{"formula": "Al1 Ru3", "sg": "Immm", "case": "(010) surface plane, 6.5 Å thick film", "xc": "PBEsol", "E_surf [J/m2]": 2.3}
{"formula": "K1 Li1 Nb1 O6 Ta1", "sg": "R3", "xc": "MACE-MPA-0 (machine-learned potential)", "V/N [Å^3/atom]": 13}
{"formula": "B1 barium sulfide", "xc": "PBEsol", "unit-cell edge length a [Å]": 6.349, "density ρ [g/cm3]": 4.396, "average distance from each atom to its closest neighbor [Å]": 3.175, "smallest interatomic separation [Å]": 3.175, "expt.": "a = 6.384 Å, density 4.25 g/cm³ (given as specific gravity)"}
{"formula": "orthorhombic perovskite lanthanum scandate", "case": "(100) surface plane, 11.5 Å thick film", "xc": "r2SCAN+D3(BJ)", "E_surf [J/m2]": 1.5}
{"formula": "Pd1 Pt1 S1 Te1", "sg": "R3m", "case": "two-dimensional crystal, 4 layers thick", "xc": "LDA", "electronic DOS in a window of about ±0.2 eV centered on the Fermi energy [states/eV per atom]": 0.554}
{"formula": "ferroelectric LiNbO3", "sg": "R3c", "case": "(11-20) surface, 7.7 Å film", "xc": "PBE", "electron affinity χ [eV]": 4.3, "expt.": "LiNbO3 (R3c): electron affinity 1.5 eV"}
{"formula": "CdZn3Se3Te", "sg": "Cm", "case": "Sb substituting for Zn (site 1 of 3), 8.33% Sb", "xc": "PBE", "remark": "doubtful", "total spin moment per cell [μB]": 0.407, "largest local spin magnetic moment μ_spin [μB]": 0.103}
{"formula": "rhombohedral graphite (C)", "sg": "R-3m", "case": "sheet, 1 layer", "xc": "rev-vdW-DF2", "min. optical phonon freq. at Γ (imag. as negative) [cm^-1]": 865.4}